According to HISS, Ca on Si's site in 4H-SiC (space group P63mc) (on the quasi-cubic site of Si, net spin 1 μB at charge -1 and 0 μB at charge -2) (remark: such barriers missed their lab check, and real ones can be far lower) has a height of the crossing point above the initial-state minimum in the configuration coordinate diagram, electron capture at q = -1 of 0.85 eV, an electron capture barrier from Marcus theory (initial charge state -1) of 0.81 eV and a Marcus barrier for hole capture in charge state -2 of 0.88 eV.
At the HSE06 level, the Sb_N defect in beta-Si3N4 (space group P63/m, hexagonal) (N site surrounded by 3 Si atoms averaging 1.74 Å away, m_tot(q = -3) = 1 μB, m_tot(q = -4) = 0 μB) (remark: it has rearranged away from the named sites; one charge is never the lowest (negative U); an unsure charge correction; such barriers missed their lab check, and real ones can be far lower) shows a height of the crossing point above the initial-state minimum in the configuration coordinate diagram, electron capture at q = -3 of 0.01 eV and an electron capture barrier from Marcus theory (initial charge state -3) of 0.01 eV.
According to DD-r²SCAN, the C_O defect in monoclinic HfO2 (space group P21/c, monoclinic) (O site type: 3 × Hf at mean 2.08 Å, spin polarization 1 μB at q = +1 and 0 μB at q = 0, metastable minimum used for q = 0) (remark: it has rearranged away from the named sites; one charge is never the lowest (negative U); the carrier changes its orbital on the way; such barriers missed their lab check, and real ones can be far lower) has a height of the crossing point above the initial-state minimum in the configuration coordinate diagram, electron capture at q = +1 of 0.77 eV and an electron capture barrier from Marcus theory (initial charge state +1) of 0.23 eV.
At the DD-r²SCAN level, the Pt_i defect in α-GaN (spin state with total moment 0 μB for defect charge +4 and 1 μB for defect charge +3) (remark: one charge is never the lowest (negative U); the carrier changes its orbital on the way; from an extrapolated curve; such barriers missed their lab check, and real ones can be far lower) shows a height of the crossing point above the initial-state minimum in the configuration coordinate diagram, electron capture at q = +4 of 1.78 eV.
At the HSE06 level, the As_Si-V_O associate in quartz (SiO2) (space group P3221, trigonal) (spin magnetic moments of 1 and 0 μB in charge states +2 and +1, respectively, metastable in charge state +2) (remark: such barriers missed their lab check, and real ones can be far lower) shows a classical activation energy for hole capture at charge +1, from the CC diagram of 0.14 eV.
At the r2SCAN level, the Te_O defect in monoclinic ZrO2 (space group P21/c, monoclinic) (O site type: 4 × Zr at mean 2.21 Å, spin polarization 1 μB at q = +5 and 0 μB at q = +4, metastable minimum used for q = +4) (remark: it has rearranged away from the named sites; one charge is never the lowest (negative U); an unsure charge correction; the host also self-traps holes; such barriers missed their lab check, and real ones can be far lower) shows a classical activation energy for hole capture at charge +4, from the CC diagram of 0.00 eV and a Marcus barrier for hole capture in charge state +4 of 0.00 eV.
At the HISS level, the H_i-O_i associate in diamond cubic Si (spin state with total moment 0 μB for defect charge +1 and 1 μB for defect charge 0) (remark: one charge is never the lowest (negative U); from an extrapolated curve; such barriers missed their lab check, and real ones can be far lower) shows a height of the crossing point above the initial-state minimum in the configuration coordinate diagram, electron capture at q = +1 of 0.12 eV.
According to HSE06, the Y_Hf defect in hafnium zirconium oxide HfZrO4 (space group Pc, monoclinic) (spin state with total moment 1 μB for defect charge 0 and 0 μB for defect charge -1) (remark: the same atoms are lower as another defect; such barriers missed their lab check, and real ones can be far lower) has a height of the crossing point above the initial-state minimum in the configuration coordinate diagram, electron capture at q = 0 of 1.80 eV.
At the HISS level, a vacancy of Ge next to interstitial F in diamond-cubic Ge (space group Fd-3m) (net spin 0 μB at charge +1 and 1 μB at charge 0) (remark: the carrier changes its orbital on the way; from an extrapolated curve; such barriers missed their lab check, and real ones can be far lower) shows a height of the crossing point above the initial-state minimum in the configuration coordinate diagram, electron capture at q = +1 of 0.63 eV.
According to HSE06, a vacancy of O next to interstitial H in β-Ga2O3 (space group C2/m) (on the O site with 3 Ga neighbours at a mean 1.91 Å, net spin 1 μB at charge +2 and 0 μB at charge +1, in a metastable form at charge +1) (remark: one charge is never the lowest (negative U); the pair isn't bound at some charges; such barriers missed their lab check, and real ones can be far lower) has a height of the crossing point above the initial-state minimum in the configuration coordinate diagram, electron capture at q = +2 of 0.18 eV and an electron capture barrier from Marcus theory (initial charge state +2) of 0.12 eV.